{"compound": "film of trigonal Sb2Te(0001) on cubic Rb2TeCl6(111)", "method": "r2SCAN+rVV10", "shortest distance across [Å]": 3.69, "interface dipole [eV]": 0.14}
{"compound": "Fm-3m LuS(100) on Fm-3m CaS(100)", "method": "r2SCAN+rVV10", "shortest distance across [Å]": 3.03, "interface dipole [eV]": 0.18}
{"compound": "film of tetragonal ZnGeP2(100) on cubic CuCl(100), lattice match 2", "method": "r2SCAN+rVV10", "shortest distance across [Å]": 2.16}
{"compound": "film of cubic LaCd(110) on cubic Dy2O3(110)", "method": "r2SCAN+rVV10", "shortest distance across [Å]": 2.34, "interface dipole [eV]": 1.80}
{"compound": "film of orthorhombic Hf3AlN(010) on tetragonal Ba2TiSi2O8(100)", "method": "r2SCAN+rVV10", "shortest distance across [Å]": 2.01, "interface dipole [eV]": 1.66}
{"compound": "film of tetragonal MoSi2(001) on HfO2(010) [Pbca]", "method": "r2SCAN+rVV10", "shortest distance across [Å]": 1.72, "interface dipole [eV]": 1.11}
{"compound": "film of cubic Pt(111) on rhombohedral ZnPdF6(01-12)", "method": "r2SCAN+rVV10", "shortest distance across [Å]": 2.12, "interface dipole [eV]": -2.06}
{"compound": "film of orthorhombic Ni2Si(001) on monoclinic ScNbO4(110)", "method": "r2SCAN+rVV10", "shortest distance across [Å]": 1.67, "interface dipole [eV]": 0.42}
{"compound": "film of monoclinic Pt5Se4(001) on cubic InSb(110)", "method": "r2SCAN+rVV10", "shortest distance across [Å]": 2.64, "interface dipole [eV]": 0.81}
{"compound": "film of cubic Ag(111) on rhombohedral Al2O3(01-12)", "method": "r2SCAN+rVV10", "shortest distance across [Å]": 2.38, "interface dipole [eV]": 0.50}
{"compound": "film of tetragonal FePt(101) on trigonal SrGeTeO6(11-20)", "method": "r2SCAN+rVV10", "shortest distance across [Å]": 1.87, "interface dipole [eV]": -0.50}
{"compound": "film of trigonal SiTe2(0001) on cubic C(111)", "method": "r2SCAN+rVV10", "shortest distance across [Å]": 2.22}
{"compound": "film of tetragonal Ti5Te4(100) on orthorhombic SiS2(110)", "method": "r2SCAN+rVV10", "shortest distance across [Å]": 2.65, "interface dipole [eV]": 0.20}
{"compound": "P-3m1 Ti2O(01-11) on Pmc21 AlInN2(100) [wurtzite (11-20)]", "method": "r2SCAN+rVV10", "shortest distance across [Å]": 1.87, "interface dipole [eV]": 0.04}
{"compound": "film of trigonal Sb2Te(0001) on trigonal BaZnO2(0001)", "method": "r2SCAN+rVV10", "shortest distance across [Å]": 1.98, "interface dipole [eV]": 1.00}
{"compound": "film of hexagonal Hf(10-10) on 6H SiC(10-10)", "method": "r2SCAN+rVV10", "shortest distance across [Å]": 2.20, "interface dipole [eV]": -1.09}